Computed values

According to r2SCAN ΔSCF on r2SCAN+rVV10 geometries, a surface Ga atom (bonded to H and 3 O; 1.9 Å below the adsorbate-free surface's top heavy atom) beside reacted SiH3(NMe2) (split into C2H8NSi (on O and Zn) and H (on Ga)) on bare a-InGaZnO₄ surface (coverage 0.86 per nm²) (remark: its lab check passed, but had no case like this; one small patch, and a learned potential made the glass; other products may be lower) has a Ga 2p3/2 binding energy shift relative to the substrate peak of -0.05 eV, an initial-state contribution to the Ga 2p3/2 core-level shift relative to the substrate peak of -0.12 eV and a final-state (screening) contribution to the Ga 2p3/2 binding energy shift from the substrate line of 0.07 eV.
At the PBEsol ΔSCF on r2SCAN+rVV10 geometries level, a surface Ga atom (bonded to 3 As and S; 1.5 Å below the surface's top heavy atom; one of 8 alike) of GaAs(100)-(2×2), ending in As-S pairs (remark: its lab check passed, but had no case like this) shows a Ga 2p3/2 binding energy shift relative to the substrate peak of 0.15 eV.
At the PBEsol ΔSCF on r2SCAN+rVV10 geometries level, a surface Ga atom (bonded to 3 N, and to O of the adsorbate; 0.1 Å above the adsorbate-free surface's top heavy atom) beside reacted EtOH (split into C2H5O (on Ga) and H (on N)) on bare (101̄0) face of GaN (coverage 1.01 per nm²) (remark: its lab check passed, but had no case like this; other products may be lower) shows a Ga 2p3/2 binding energy shift relative to the substrate peak of 0.16 eV.
At the r2SCAN ΔSCF on r2SCAN+rVV10 geometries level, a Ga atom (bonded to 3 C, and to 2 Ru and Al of the surface) of intact adsorbed GaMe3 on bare (110) face of RuAl (coverage 1.00 per nm²) (remark: not checked against measurements; at best metastable, as a reacted form is lower) shows a core-level Ga 2p3/2 binding-energy shift (relative to Ga bonded to 3 C in gaseous GaMe3, after adding the adsorbate-free surface's work function) of -2.24 eV, an initial-state part of the Ga 2p3/2 shift (relative to Ga bonded to 3 C in gaseous GaMe3, after adding the adsorbate-free surface's work function) of 0.60 eV and a final-state (screening) part of the Ga 2p3/2 shift (relative to Ga bonded to 3 C in gaseous GaMe3, after adding the adsorbate-free surface's work function) of -2.84 eV.
At the HSE06 ΔSCF on r2SCAN+rVV10 geometries level, a surface Ga atom (bonded to 3 O, and to O of the adsorbate; 0.1 Å below the adsorbate-free surface's top heavy atom) beside the adsorbed product of the step MoO2Cl2 → MoO2Cl* + Cl* on adsorbate-free β-Ga₂O₃(010) (coverage 0.73 per nm²) (remark: its lab check passed, but had no case like this; the surface is metastable, as it has a lower form; the product may have lower forms) shows a Ga 2p3/2 binding energy shift relative to the substrate peak of -0.16 eV.
At the r2SCAN ΔSCF on r2SCAN+rVV10 geometries level, a Ga atom (in CH3Ga; bonded to C, and to 3 Ir of the surface) of reacted GaMe3 (split into CH3Ga (on Ir) and 2 × CH3 (on Ir)) on bare Ir(111) (coverage 0.98 per nm²) (remark: not checked against measurements; other products may be lower) shows a core-level Ga 2p3/2 binding-energy shift (relative to Ga bonded to 3 C in gaseous GaMe3, after adding the adsorbate-free surface's work function) of -1.49 eV, an initial-state part of the Ga 2p3/2 shift (relative to Ga bonded to 3 C in gaseous GaMe3, after adding the adsorbate-free surface's work function) of 1.75 eV and a final-state (screening) part of the Ga 2p3/2 shift (relative to Ga bonded to 3 C in gaseous GaMe3, after adding the adsorbate-free surface's work function) of -3.24 eV.
At the PBEsol ΔSCF on r2SCAN+rVV10 geometries level, a Ga atom (in C2H6Ga; bonded to 2 C, and to Si of the surface) of reacted GaMe3 (split into C2H6Ga (on Si) and CH3 (on Si)) on Si(100)-(2×1), with one F on each dimer atom (coverage 0.85 per nm²) (remark: not checked against measurements; other products may be lower) shows a Ga 2p3/2 binding energy minus that of Ga bonded to 3 C in gaseous trimethylgallium of -0.39 eV.